DFT results

* ZrCl4 (P2/c), scheme: MBD-FI, parts: chains: the tool for HSE06 with many-body dispersion interchain binding energy (HSE06, no dispersion correction) -24 meV/Å